First-principles data

Within DFT-r2SCAN, Mn₂CoSi (space group F-43m) is found to have a volume of 12 Å³ per atom.
Within DFT-PBEsol, Ag₆ZnGa (space group P-6m2) (at a pressure of 9 GPa) (remark: doubtful: the k-mesh, or the interpolation on it, may be too coarse) is found to have a density of states within about 0.2 eV of the Fermi level of 0.263 states/eV per atom.
KAlBiH (space group P3m1) was studied in r2SCAN50, where its theoretical band gap equals 3.6 eV.
Sr2TeSeV4O16 (space group C2/m) (at 4.5 GPa) was studied in DFT-PBEsol, where its volume equals 14 Å³ per atom.
Within DFT-r2SCAN, Li₇NbO₆ (space group R3) (under biaxial strain of -1% in the (11-20) plane) is found to have a hole mass (harmonic mean over directions) of 1.255 m_e, an energy relative to the unstrained cell of 1.556 meV/atom and a mean in-plane stress, positive in tension of -2.120 GPa.
MnCr2SiSe6 (space group R3) (-1% biaxial strain in the (0001) plane) was studied in DFT-r2SCAN, where its net magnetic moment equals 1.1 μB per atom.
Within DFT-r2SCAN, NaSr₂Fe₂N₃ (space group Cc) is found to have a mean electron effective mass of 1.41 electron masses.
stannite copper cadmium tin sulfide (space group I-42m) was studied in PBEsol+D3(BJ), where its volume equals 20 Å³ per atom.